DFT results

Task: estimate the r2SCAN result for H at an interstitial site in amorphous Ga-Zn oxide (Ga:Zn = 5:1 at. ratio) (174-atom model no. 7, EF = E_CBM, chemical potential from ½H2) (remark: a learned potential made the glass; not checked against measurements).
Answer: E_f at the most stable site (q = +1) -0.35 eV and defect formation energy at the lowest-energy site (q = -1, only the hydride counted for q = -1) 0.75 eV

Q: What does HSE06 (relaxed in HSE06) give for oxygen vacancy (V_O) in low-density amorphous InGaZnO4 (ρ = 4.75 g/cm³) (168-atom model no. 4, EF = E_CBM, chemical potential from ½O2) (remark: a learned potential made the glass; not checked against measurements)?
A: The E_f at the most stable site (q = +2) is 2.72 eV.

Task: estimate the DD-PBE0 result for interstitial H in amorphous In-Ga-Zn oxide (In:Ga:Zn = 1:3:6) (154-atom sample no. 2, Fermi level at the conduction band minimum, against ½H2) (remark: a learned potential made the glass; not checked against measurements).
Answer: E_f at the most stable site (q = +1) -0.43 eV, defect formation energy at the lowest-energy site (q = -1, only the hydride counted for q = -1) -0.07 eV and most-stable-site formation energy (charge -1, OH plus two adjacent trapped electrons) -0.52 eV

Q: What does DD-PBE0 give for an O vacancy in amorphous In2O3 (180-atom sample no. 3, Fermi level at the conduction band minimum, against ½O2) (remark: a learned potential made the glass; not checked against measurements)?
A: The E_f at the most stable site (q = +2) is 1.90 eV and the E_f at the most stable site (q = 0) is 2.38 eV.

Q: What does HSE06 give for H interstitial in amorphous In-Ga-Zn-O (In:Ga:Zn = 10:1:1) (177-atom model no. 2, EF = E_CBM, chemical potential from ½H2) (remark: a learned potential made the glass; not checked against measurements)?
A: The E_f at the most stable site (q = +1) is -1.79 eV and the defect formation energy at the lowest-energy site (q = -1, only the hydride counted for q = -1) is 0.75 eV.

Q: What does r2SCAN give for V_O in amorphous In-Ga-Zn-O (In:Ga:Zn = 3:1:1 at. ratio) (168-atom model no. 8, EF = E_CBM, chemical potential from ½O2) (remark: a learned potential made the glass; not checked against measurements)?
A: The E_f at the most stable site (q = +2) is 1.15 eV and the E_f at the most stable site (q = 0) is 2.74 eV.

Task: estimate the HISS result for H at an interstitial site in amorphous In-Zn oxide (In:Zn = 2:1 at. ratio) (168-atom model no. 1, EF = E_CBM, chemical potential from ½H2) (remark: a learned potential made the glass; not checked against measurements; includes a lasting rearrangement of the glass).
Answer: most-stable-site formation energy (charge -1, OH plus two adjacent trapped electrons) -0.55 eV

Q: What does HSE06 (relaxed in HSE06) give for interstitial H in amorphous Ga-Zn oxide (Ga:Zn = 1:2) (mean over samples, Fermi level at the conduction band minimum, against ½H2) (remark: a learned potential made the glass; not checked against measurements)?
A: The E_f at the most stable site (q = +1) is -0.71 eV and the defect formation energy at the lowest-energy site (q = -1, only the hydride counted for q = -1) is 0.08 eV.

Task: estimate the HSE06 result for V_O in amorphous In-Ga-Zn-O (In:Ga:Zn = 5:1:6 at. ratio) (162-atom model no. 1, EF = E_CBM, chemical potential from ½O2) (remark: a learned potential made the glass; not checked against measurements).
Answer: E_f at the most stable site (q = +2) 1.30 eV and E_f at the most stable site (q = 0) 2.48 eV

Task: estimate the DD-PBE0 result for H at an interstitial site in amorphous Ga-Zn oxide (Ga:Zn = 1:1 at. ratio) (162-atom model no. 2, EF = E_CBM, chemical potential from ½H2) (remark: a learned potential made the glass; not checked against measurements; includes a lasting rearrangement of the glass).
Answer: most-stable-site formation energy (charge -1, OH plus two adjacent trapped electrons) -0.80 eV

Task: estimate the r2SCAN result for interstitial H in amorphous In-Zn oxide (In:Zn = 1:2) (156-atom sample no. 6, Fermi level at the conduction band minimum, against ½H2) (remark: a learned potential made the glass; not checked against measurements; the trap may ionise in a larger cell; includes a lasting rearrangement of the glass).
Answer: most-stable-site formation energy (charge -1, OH plus two adjacent trapped electrons) 0.78 eV

Task: estimate the HISS result for H interstitial in amorphous In-Ga-Zn-O (In:Ga:Zn = 2:1:1) (171-atom model no. 4, EF = E_CBM, chemical potential from ½H2) (remark: a learned potential made the glass; not checked against measurements).
Answer: E_f at the most stable site (q = +1) -0.91 eV and defect formation energy at the lowest-energy site (q = -1, only the hydride counted for q = -1) 0.22 eV

Q: What does r2SCAN give for V_O in amorphous In-Ga-Zn-O (In:Ga:Zn = 1:2:1 at. ratio) (171-atom model no. 3, EF = E_CBM, chemical potential from ½O2) (remark: a learned potential made the glass; not checked against measurements; corrected for the glass's own relaxation)?
A: The E_f at the most stable site (q = +2) is 2.34 eV.

Q: What does r2SCAN give for interstitial H in amorphous In-Ga oxide (In:Ga = 1:1) (180-atom sample no. 7, Fermi level at the conduction band minimum, against ½H2) (remark: a learned potential made the glass; not checked against measurements)?
A: The E_f at the most stable site (q = +1) is -1.52 eV and the defect formation energy at the lowest-energy site (q = -1, only the hydride counted for q = -1) is 0.92 eV.

Task: estimate the DD-PBE0 result for an O vacancy in amorphous In-Ga oxide (In:Ga = 2:1) (180-atom sample no. 6, Fermi level at the conduction band minimum, against ½O2) (remark: a learned potential made the glass; not checked against measurements).
Answer: E_f at the most stable site (q = 0) 2.36 eV

Task: estimate the DD-PBE0 result for an O vacancy in amorphous In-Zn oxide (In:Zn = 5:1) (174-atom sample no. 1, Fermi level at the conduction band minimum, against ½O2) (remark: a learned potential made the glass; not checked against measurements).
Answer: E_f at the most stable site (q = +2) 1.71 eV and E_f at the most stable site (q = 0) 1.99 eV

Q: What does HISS give for V_O in amorphous In-Ga-Zn-O (In:Ga:Zn = 3:1:2 at. ratio) (168-atom model no. 4, EF = E_CBM, chemical potential from ½O2) (remark: a learned potential made the glass; not checked against measurements; corrected for the glass's own relaxation)?
A: The E_f at the most stable site (q = +2) is 2.03 eV and the E_f at the most stable site (q = 0) is 2.04 eV.

Task: estimate the HSE06 result for an O vacancy in amorphous Ga-Zn oxide (Ga:Zn = 1:5) (150-atom sample no. 2, Fermi level at the conduction band minimum, against ½O2) (remark: a learned potential made the glass; not checked against measurements).
Answer: E_f at the most stable site (q = +2) 2.74 eV

Task: estimate the HISS result for V_O in amorphous In-Ga-Zn-O (In:Ga:Zn = 1:4:1 at. ratio) (sample average, EF set to the CBM, μ = ½E(O2)) (remark: a learned potential made the glass; not checked against measurements).
Answer: E_f at the most stable site (q = +2) 3.66 eV and E_f at the most stable site (q = 0) 2.88 eV

Q: What does HSE06 give for H at an interstitial site in amorphous In-Ga oxide (In:Ga = 1:2 at. ratio) (180-atom model no. 2, EF = E_CBM, chemical potential from ½H2) (remark: a learned potential made the glass; not checked against measurements)?
A: The E_f at the most stable site (q = +1) is -0.76 eV, the defect formation energy at the lowest-energy site (q = -1, only the hydride counted for q = -1) is 0.78 eV and the most-stable-site formation energy (charge -1, OH plus two adjacent trapped electrons) is -0.14 eV.